DFT results

Crystal  Space group  Case  Theory  ²⁷Al nuclear quadrupole coupling constant (NQCC) [MHz]  ∫(ρ↑ − ρ↓) dV over the atom's Voronoi cell [electrons]
wurtzite aluminum nitride  P6_3mc  (V_Al–S_N) defect complex, charge -1, spin 1/2, about C1 symmetry, nucleus: Al with 3 N at 1.86 to 1.88 Å and 1 S at 2.23 Å, 5.16 Å from the atom with the most spin  DD-PBE0 on HSE06 geometries  8.08  0.009